First-principles data

Crystal; Symmetry; Case; Method; Result
Ru2ZnAl3; No. 123; substitutional magnesium impurity at the zinc site, on 1 of 4 sublattice sites; PBEsol; electronic DOS in a window of about ±0.4 eV centered on the Fermi energy 0.336 states/eV per atom
VRh3; No. 221; substitutional chromium impurity at the rhodium site, on 1 of 24 sublattice sites; MS-B86bl; "electronic DOS in a window of about ±0.4 eV centered on the Fermi energy 0.657 states/eV per atom; spin polarization P close to the Fermi level -6.44 %; total spin moment per cell 1.587 Bohr magnetons; largest single-site spin moment (m_max) 2.300 Bohr magnetons"
Hf3Si2; No. 127; substitutional ruthenium impurity at the hafnium site (4-fold site), on 1 of 24 sublattice sites; HSE06; electronic DOS in a window of about ±0.4 eV centered on the Fermi energy 0.465 states/eV per atom
Ti5Ni4Pd2Al; No. 44; -; PBEsol; "electronic DOS in a window of about ±0.4 eV centered on the Fermi energy 1.073 states/eV per atom; spin polarization P close to the Fermi level -0.17 %; largest single-site spin moment (m_max) 0.245 Bohr magnetons; Ti5Ni6Al–Ti5Pd6Al mixing energy (Immm endmembers as reference) 24.35 meV per atom"